First-principles data

SevenNet-0+D3(BJ) (machine-learned potential) predicts that Li3PSe3S (Cm) has an aggregate shear-wave velocity V_S of 1.263 km s⁻¹ and a Debye temperature (elastic) of 154.5 K.

MACE-MPA-0 (machine-learned potential) predicts that YTaMo3W (R3m) has an aggregate shear-wave velocity V_S of 2.237 km s⁻¹ and a Debye temperature (elastic) of 284.1 K.

GFN1-xTB (tight binding) predicts that In2Ga3AlP6 (C2) has an aggregate shear-wave velocity V_S of 2.984 km s⁻¹ and a Debye temperature (elastic) of 347.6 K.

SevenNet-0 (machine-learned potential) gives La3TiAl2O9 (P-3m1) an aggregate shear-wave velocity V_S of 3.330 km s⁻¹ and a Debye temperature (elastic) of 491.8 K.

MACE-MPA-0 (machine-learned potential) gives CoIrPdNi5Si8 (Pm) an aggregate shear-wave velocity V_S of 3.166 km s⁻¹ and a Debye temperature (elastic) of 452.0 K.

PET-OMat-S (machine-learned potential) gives MnFe2Co3P3 (Amm2) an aggregate shear-wave velocity V_S of 3.674 km s⁻¹ and a Debye temperature (elastic) of 548.0 K.

EAM (force field) predicts that PdPt2Ni12 (C2/m) has an aggregate shear-wave velocity V_S of 2.423 km s⁻¹ and a Debye temperature (elastic) of 356.5 K.

SevenNet-l3i5 (machine-learned potential) predicts that Sr2Li2AlSn (P6_3mc) has an aggregate shear-wave velocity V_S of 2.027 km s⁻¹ and a Debye temperature (elastic) of 220.3 K.

GFN1-xTB (tight binding) gives In2Ga3AlAsP5 (P1) an aggregate shear-wave velocity V_S of 2.820 km s⁻¹ and a Debye temperature (elastic) of 328.4 K.

PBE predicts that TiSiO4 (Cmmm) has an aggregate shear-wave velocity V_S of 5.910 km s⁻¹ and a Debye temperature (elastic) of 926.3 K.

PBEsol predicts that GaBAsSb (R3m) has an aggregate shear-wave velocity V_S of 3.183 km s⁻¹ and a Debye temperature (elastic) of 384.1 K.

PBEsol gives CsRbSnCl6 (F-43m) an aggregate shear-wave velocity V_S of 1.370 km s⁻¹ and a Debye temperature (elastic) of 146.4 K.